r2SCAN gives tetragonal Ti-Cr-Mn compound TiCrMn2 [P4/mmm, no. 123] a mean interband ε″ (800–2500 nm) of 21.